DFT results

| compound | case | method | remark | log10(k/s⁻¹) from the adsorbed state at 100 °C | log10(k/s⁻¹) from the adsorbed state at 200 °C | log10(k/s⁻¹) from the adsorbed state at 300 °C | log10(k/s⁻¹) from the adsorbed state at 400 °C |
|---|---|---|---|---|---|---|---|
| α-cristobalite SiO2(101) surface with 4.9 single silanol groups/nm² | reaction O-H* + SnMe(NMe2)3 → O-Sn(NMe2)3* + CH4 (first ligand exchange), 1.63 nm² cell | transition-state theory on rev-vdW-DF2//r²SCAN+rVV10 | r2SCAN+rVV10 missed its lab check on barriers; a barrierless path may exist | -5.2 | -1.4 | 1.1 | 2.8 |